Simulation summary

BaIrNiAs2 (I-4m2) | r2SCAN meta-GGA | density of states within about 0.4 eV of the Fermi level: 0.802 states/eV per atom